Simulation summary

Q: What does r2SCAN+rVV10 give for anatase TiO2 co-doped with 1 Pb and 2 Ta on Ti sites per 16 formula units (space group P1, fully optimized lattice, most stable atomic arrangement found) (remark: not checked against measurements)?
A: The average Ti–ligand bond length is 1.933 Å, the Ti effective coordination number is 5.5, the average Ta–ligand bond length is 1.974 Å, the Ta effective coordination number is 5.9, the average Pb–ligand bond length is 2.417 Å and the Pb effective coordination number is 6.